Computed values

Calculations on the elementary step *MoO(N(CH3)2) → *MoO + *N(CH3)2 on the (321) surface of molybdenum with harmonic transition-state theory on r2SCAN+rVV10//rev-vdW-DF2 (remark: the same calculation in rev-vdW-DF2 missed its lab check on barriers) yield a log10 of the forward rate constant in s⁻¹ (200 °C) of 6.4, a log10 of the forward rate constant in s⁻¹ (300 °C) of 7.6, a log10 of the forward rate constant in s⁻¹ (400 °C) of 8.4 and a log10 of the backward rate constant in s⁻¹ (300 °C, per site at unit coverages) of 2.6.

With HSE06 on r2SCAN+rVV10 geometries, we obtain for wurtzite ZnO alloyed with Na and Sc at 4.17% and 4.17% of the cation sites, respectively (0 GPa, one Zn44Na2Sc2O48 quasirandom supercell, spatially uniform +P to −P switching through P6_3/mmc) (remark: not checked against measurements) a switching barrier of 102.6 meV per formula unit.